DFT results

In4ZrTe4 (space group P-1), -1% uniaxial strain along [001] by N12 -> calculated E_gap 0.0 eV
ZnIn2SnAs4 (space group I-42m) by SG4 -> calculated E_gap 0.0 eV
InGaCrAlO6 (space group R3), ↑↑↓ by HISS -> calculated E_gap 5.3 eV
Cd4S2SeTe (space group P3m1) by r²SCAN -> calculated E_gap 0.4 eV
BrI (space group Cmcm), (001)-plane biaxial strain: -1% by revPBE0 -> calculated E_gap 3.0 eV
phosphorus(V) iodide (PI5) (space group P4/nmm) by BEEF-vdW (remark: doubtful: it relaxed to a cell whose proportions differ from the given one's by over 8%) -> calculated E_gap 0.0 eV
CaFeIrGe2 (space group I-4m2), (100)-plane biaxial strain: +1.5% by HSE06 -> calculated E_gap 0.0 eV
Cs4AuH3 (space group Pmmm) by TPSSh -> calculated E_gap 2.6 eV
C10H12P2O4 (space group P-1), at 2 GPa by HSE06+D3 -> calculated E_gap 4.6 eV
PbCrF6 (space group I4/m) by HSEsol -> calculated E_gap 2.7 eV
ordered Ba3Mg0.5Hg0.5 (space group I4/mmm) by GGA-PBEsol -> calculated E_gap 0.0 eV
Cu3Au-type TiPt3, uniaxial [001] strain of -1% by HSE06 -> calculated E_gap 0.0 eV